DFT results

| formula | case | theory | highest force resisting detachment of Si2HF3 from the surface [eV/Å] | outward z-displacement of Si2HF3 at the point of maximum force [Å] | Si2HF3 exit angle relative to the normal as it clears the surface [deg] | translational kinetic energy of Si2HF3 parallel to the surface at the moment of escape [eV] | kinetic part of the Si2HF3 rovibrational energy at escape [eV] | slab kinetic energy as Si2HF3 clears the surface [eV] |
|---|---|---|---|---|---|---|---|---|
| Si(111) surface capped with one H per outermost atom and then modified by adding HF at an areal density of 2.6 nm⁻² | recoil ejection of Si2HF3 from the surface, kick along the outward normal to the group Si2HF3 as a whole, which has 2 Si-Si bonds to the surface and whose Si lies 2.96 Å below the highest atom, 1.15 nm² cell at 0 K, one trajectory after a recoil of 15.97 eV | r2SCAN molecular dynamics | 3.41 | 1.41 | 5 | 0.05 | 0.08 | 0.36 |